Computed values

At the PBEsol level, orthorhombic C2 Lu2 Re1 (space group Pnma) (geometry optimized at the r²SCAN level, axis convention b < a < c) shows a ballistic conductance per area (across the (111) plane) of 0.313 ×10¹⁵ S/m².
According to r²SCAN+rVV10, the Al_n cluster (n = 4) on a 4H-SiC(0001) slab with all top Si atoms singly H-terminated (lowest-energy isomer identified, without surface reaction) (remark: this method missed its lab check; a larger cell may hold a lower, longer shape) has a binding energy per atom against isolated adatoms (positive if bound) of 1.45 eV, an energy to detach one atom as an isolated adatom of 2.25 eV, an energy per atom relative to the bulk metal of 1.98 eV, a binding energy per atom against free atoms (positive if bound) of 1.75 eV and an energy to split into adsorbed clusters of 2 and 2 atoms of 2.65 eV.
At the HSE06 ΔSCF on r²SCAN+rVV10 geometries level, a Sn atom (bonded to 3 N and C) of gaseous tris(dimethylamido)(isopropyl)tin (Sn(iPr)(NMe2)3) (isolated-molecule calculation) (remark: its calibration, in a metal, may not carry over) shows a core-level Sn 3d5/2 binding energy (from the vacuum level, calibrated to one measured line) of 491.33 eV.
At the HSE06 on r²SCAN geometries level, an O atom (bonded to 3 Ga; 1.81 Å from the defect) at interstitial H (charge +1; as a hydroxyl; nearest metals Ga at 2.4 Å, Zn at 2.5 Å, Ga at 2.7 Å, Ga at 2.8 Å and Zn at 2.8 Å) in amorphous gallium zinc oxide with an atomic Ga:Zn ratio of 2:1 (remark: such values missed their lab check; a learned potential made the glass) shows a quadrupole coupling C_Q of ¹⁷O of 4.11 MHz.
At the ωB97M-V//ωB97X-D3(BJ) level, the gas-phase ion-pair formation e⁻ + RuCpEt(CO) → RuCp(CO)⁺ + C2H5⁻ + e⁻ (remark: not checked against measurements) shows a thermochemical threshold energy at 0 K of 9.59 eV.
According to LAK on r²SCAN geometries, an O atom (bonded to 2 In and 1 Zn; to 2 In, 1 Ga and 1 Zn without the defect; 3.68 Å from the defect) at interstitial H (charge -1; as H on metal; nearest metals Zn at 1.7 Å, Ga at 1.8 Å, Ga at 3.0 Å, Zn at 3.3 Å and Ga at 3.3 Å) in amorphous InGaZnO<sub>4</sub> cooled from the melt at 3 K/ps (remark: such values missed their lab check; a learned potential made the glass; usually not the lowest form at this charge; includes a lasting rearrangement of the glass) has a quadrupole coupling C_Q of ¹⁷O of 3.77 MHz.
At the B2GP-PLYP-D3(BJ)//ωB97X-D3(BJ) level, AsOCl<sub>3</sub> → AsOCl<sub>2</sub> + Cl (gas phase) (remark: not checked against measurements) shows a bond dissociation energy at 0 K of 2.95 eV.
At the r²SCAN+rVV10 level, the reaction O-TaCl4* + H → O-TaCl3* + HCl (ligand's removal by a hydrogen atom; following O-H* + TaCl5 → O-TaCl4* + HCl; the grafted Ta is bonded to one O and one OH of the surface) on α-cristobalite SiO2(101) with 4.9 single silanols per nm² (1.63 nm² cell) (remark: not checked against measurements; no other adsorption site was searched) shows an adsorption energy before reaction (negative if bound) of -0.06 eV.
At the PBE0-D3(BJ) level, the gas-phase reaction PH2(hmds) → PH + SiMe3(NHSiMe3) (hmds: bis(trimethylsilyl)amido) (remark: not checked against measurements) shows a reaction enthalpy at 298 K of 197.9 kJ/mol and a reaction entropy at 298 K and 1 bar of 167 J/(mol K).
According to PBE0-D3(BJ)//ωB97X-D3(BJ), the gas-phase dissociative electron attachment e⁻ + GeH2(NMe3) → GeH2⁻ + NMe3 (remark: not checked against measurements) has a thermochemical threshold energy at 0 K of 0.05 eV.
At the r²SCAN + T-matrix and Boltzmann transport level, Zn substituting for Ga (Zn<sub>Ga</sub>) in wurtzite GaN (space group P6<sub>3</sub>mc) (direction-averaged, defect charge -1, carrier-phonon scattering not included) (remark: this method missed its lab check on dopants that give free carriers; the defect's scattering is probably a little low) shows a threshold defect concentration (lowering the lattice thermal conductivity at 300 K by 10%) of 3.3e+19 cm⁻³ and a threshold defect concentration (lowering the lattice thermal conductivity at 300 K by 50%) of 6.4e+20 cm⁻³.
According to ωB97M-V/C-PCM//B3LYP-D4, the aqueous oxidation of the Si-C bond of Si(OSiH3)3-CH3 (a cluster model of a low-k organosilicate) by HO2⁻ (explicit solvation by 3 extra waters, 1 molar etchant, oxidation in more than one elementary step) (remark: this method missed its lab check; probably too high, as this functional overestimates saddles with a long O-O bond) has a Gibbs energy of the second transition state relative to the separated reactants (C-O forms, Si-C breaks and O-O breaks, 25 °C) of 116.4 kJ/mol.
At the HSE06 level, W adatom on free-standing monolayer h-BN (remark: not checked against measurements) shows a binding energy of the free neutral atom to the sheet (positive if bound) of 0.03 eV.
At the HSE06 level, a vacancy of O next to interstitial H in wurtzite BeO (space group P63mc) (in its lowest form at each charge) (remark: not checked against measurements) shows a transition level above valence band (-1/-3) of 8.41 eV, a pressure coefficient of the transition level's height above the valence band (-1/-3) of 38 meV/GPa and a pressure coefficient of the transition level's depth below the conduction band (-1/-3) of 12 meV/GPa.
At the transition-state theory on rev-vdW-DF2//r²SCAN+rVV10 (no better than guessing on published processes) level, the initial uptake of MoCl5 after the inhibitor 1,3-diisopropylimidazol-2-ylidene (100 Pa; a layer with a one-molecule gap in each cell wherever it stays) on clean W(110) vs. a-Si<sub>3</sub>N<sub>4</sub> bearing 4.3 NH<sub>2</sub>/nm² and 4.3 NH/nm² (at 10 Pa precursor) (remark: this method missed its lab check on sticking probabilities; first steps on ideal surfaces, not a film's selectivity; one patch of a glass that a learned potential made; the limits are for a further step that takes 1 s or no time; the slab has a lower form; this approach missed its lab check on selectivity; uptake on Si3N4 may be too high; uptake on W(110) is rough) shows a lower limit of log10 of the uptake rate on W(110) over that on Si3N4 (550 °C) of 0.4 and a upper limit of log10 of the uptake rate on W(110) over that on Si3N4 (550 °C) of 1.4.
At the PBEsol level, the β-Sn (314) twin boundary (remark: the same calculation in r2SCAN missed its lab check; a lower structure may exist; may depend on the cell's size; sensitive to the k-points) shows a grain boundary energy of 0.271 J/m².
According to PBEsol, wurtzite-type AlN with calcium substituted on 16.7% and tantalum on 8.33% of the cation sites (zero external stress, single Al<sub>36</sub>Ca<sub>8</sub>Ta<sub>4</sub>N<sub>48</sub> SQS cell, lowest-lying free (unconstrained) switching path found, 48-f.u. cell) (remark: not checked against measurements) has a switching barrier of 67.6 meV per formula unit.
According to DD-r²SCAN, Re substituting for Hf (Re<sub>Hf</sub>) in monoclinic HfO<sub>2</sub> (total magnetic moment 3 μB for q = 0 and 2 μB for q = -1) (remark: the host also self-traps holes; such values missed their lab check) has an emission width at 0 K (hole capture at charge -1) of 0.54 eV.
At the RPBE ΔSCF on r²SCAN+rVV10 geometries level, a surface Mo atom (bonded to O and 10 Mo, and to C of the adsorbate; 1.1 Å below the adsorbate-free surface's top heavy atom; one of 2 alike) beside reacted GaMe3 (split into C2H6Ga (on O) and CH3 (on Mo)) on Mo(110)-(2×1) with 0.5 ML of O in threefold hollow sites (coverage = 0.89/nm2) (remark: its lab check passed, but had no case like this; other products may be lower) shows a core-level Mo 3d5/2 binding energy (from the Fermi level, calibrated to one measured line) of 228.11 eV and a core-level Mo 3d5/2 binding-energy shift (relative to the substrate's own line) of 0.22 eV.
At the r²SCAN+rVV10 level, HF adsorption on AlN(0001) covered by OH on 0.75 and H<sub>2</sub>O on 0.25 of the top Al atoms (molecular adsorbate, areal density 1.00 nm⁻²) (remark: the slab has an unscreened polarization field; the surface is metastable, as it has a lower form; at best metastable, as a reacted form is lower in r2SCAN+rVV10) shows a net Bader charge on the adsorbate of -0.08 e and a vacuum level shift on adsorption of 0.36 eV.
At the transition-state theory on r²SCAN-D4//PBE0-D3(BJ) level, the gas-phase reaction Ge(OEt)4 + NH3 → Ge(NH2)(OEt)3 + EtOH (remark: not checked against measurements; the barrier from the reactants' complex may be much higher) shows a log10 of the rate per molecule in s⁻¹ under 100 Pa of the co-reactant (200 °C) of -4.9, a log10 of the rate per molecule in s⁻¹ under 100 Pa of the co-reactant (300 °C) of -3.6 and a log10 of the rate per molecule in s⁻¹ under 100 Pa of the co-reactant (400 °C) of -2.8.
At the r2SCAN level, an O atom (bonded to 3 In; to 3 In and 1 Ga without the defect; 2.68 Å from the defect) at an O vacancy (charge +2; the missing O was bonded to 4 In; nearest metals In at 2.4 Å, In at 2.5 Å, In at 2.6 Å, In at 3.1 Å and In at 3.2 Å) in amorphous indium gallium oxide with an atomic In:Ga ratio of 3:1 (remark: not checked against measurements; a learned potential made the glass; includes a lasting rearrangement of the glass; without the cell's charged background, about 0.2 eV higher per unit of positive charge; with the core hole its sign may differ) shows an initial-state O 1s binding-energy shift (relative to its element's mean in the defect-free film) of 0.02 eV and an initial-state O 1s binding-energy shift (relative to the same atom without the defect) of -0.03 eV.
According to a mean-field microkinetic model on rev-vdW-DF2 (worse than guessing on published processes), thermally driven atomic layer deposition of RhSi on RhSi(011) (MnP prototype, b < a < c, Si termination) with the RhF<sub>6</sub> half-cycle followed by the SiH<sub>4</sub> half-cycle (doses: 10 Pa for 2 s then 100 Pa for 10 s, with 5 s purges) (remark: this model missed its lab check; some by-products' volatility is assumed; saturation is unsure, as dense layers rebuild the surface; self-limited growth; the amount may depend on the film's assumed reach) has a net Rh growth per cycle (200 °C) of 10 atoms/nm², a net Si growth per cycle (200 °C) of 14 atoms/nm², a net Rh growth per cycle (300 °C) of 12 atoms/nm², a net Si growth per cycle (300 °C) of 15 atoms/nm², a net Rh growth per cycle (400 °C) of 11 atoms/nm² and a net Si growth per cycle (400 °C) of 15 atoms/nm².
At the r²SCAN+rVV10 level, a (100)-oriented TiO<sub>2</sub>/GeO<sub>2</sub> superlattice in the rutile structure (2 and 1 cation planes in turn, stress-free, space group Pnnm, the ideal rutile cell's axes) (remark: not checked against measurements) shows a lattice constant a of 4.538 Å, a lattice constant b of 4.534 Å, a lattice constant c of 2.919 Å and a volume per formula unit of 30.03 Å³.
According to RPBE on rescaled r²SCAN geometries, a freestanding 0.18 nm (010) film of orthorhombic Ni2 Si1 (space group Pnma) (thickness of 1 atomic plane) has a density of states at the Fermi level of 0.744 states/(eV atom).
At the rev-vdW-DF2//r²SCAN+rVV10 level, the reaction [C4H9S]* + Ta(NMe2)5 → NMe2* + [C4H9S]Ta(NMe2)4 (Ta(NMe2)5 = pentakis(dimethylamido)tantalum) at a full inhibitor layer of butanethiol (bound by BuSH → C4H9S* + ½ H2; 6.1 per nm²), less one molecule per cell, on bare (111) face of copper (surface cell area 1.48 nm²) (remark: not checked against measurements; a surface atom is drawn up, over an unknown barrier; an inhibitor lifts off the surface, over an unknown barrier; includes a rearrangement of the surface; the top may be a constrained point on the way into the layer) shows a transition-state energy (relative to the separated reactants) of 2.16 eV.
At the r²SCAN + T-matrix and Boltzmann transport level, vanadium substituting for Si in β-Si<sub>3</sub>N<sub>4</sub> (defect conc. 1E20/cm3, q = -1, 2 unpaired e⁻, directional avg., excl. free-carrier scattering) (remark: this method missed its lab check on dopants that give free carriers; the defect's scattering is probably a little low; leaves out scattering by the defect's spin or reorientation; this method makes the pure crystal's conductivity far too high; a defect's relative effect may be much too large) shows a reduction of the lattice thermal conductivity at 300 K of 59 %.
At the r2SCAN level, Co at the coincidence boundary between Cu (111) and hexagonal wurtzite AlN (000-1) terminated by N (one solute atom per 0.72 nm², with AlN strained -2.2% and -2.2% to fit a 13:9 surface-cell match at 13.9° rotation) (remark: this method missed its lab check; an idealized interface, with no sites tried inside the AlN; the fracture surfaces are metastable; the conductor would break within itself first) shows a Rice-Wang change in the work of separation per solute atom (negative if embrittling) (solute on the Cu fracture surface) of 0.26 eV and a change in the work of separation per area (solute on the Cu fracture surface) of 0.06 J/m².
At the r²SCAN+rVV10//rev-vdW-DF2 level, CHCH(O)CHCHC(ads) on W(110) (remark: the same calculation in rev-vdW-DF2 missed its lab check) shows a formation energy (against CH4(g), H2O(g) and H2(g)) of 3.44 eV.
According to HSE06 on r²SCAN+rVV10 geometries, hexagonal MoSe<sub>2</sub> (2H, P63/mmc) with 6.25% Br occupancy of the Se site (2.0×10²¹ Br atoms/cm³) (layered crystal in bulk form, neutral dopant superlattice, r2SCAN+rVV10 cell parameters of the undoped host, SOC excluded) (remark: not checked against measurements; its carriers are neither clearly free nor bound) has a magnetic moment per dopant of 0.98 μB, a magnetic moment on Br of 0.04 μB and a magnetic moment on Br's neighbors of 1.25 μB.
According to r²SCAN-D4//ωB97X-D3(BJ), the EI fragmentation TaO(OH)<sub>2</sub> + e⁻ → [OH]⁺ + TaO(OH) + 2e⁻ (gas phase) (remark: not checked against measurements) has a thermochemical threshold energy at 0 K of 18.58 eV.
According to ωB97X-D3(BJ), an intermediate of the gas-phase reaction SiCl3(CH2CH2CH3) + Si(NH2)4 → SiCl2(NH2)(CH2CH2CH3) + SiCl(NH2)3 (singlet, whose only reacting bonds are the old Si-N and the new Si-N, off the path; second reactant: a molecular model of an amino group; surface modeled: silicon nitride) has an entropy at 298 K and 1 bar relative to the separated reactants of -175.8 J/(mol K), a Cl-H distance (additional bond between the two reactants) of 1.78 Å, a Cl-H Mayer bond order (additional bond between the two reactants) of 0.43 and a total Hirshfeld charge on the first reactant's atoms of -0.25 e.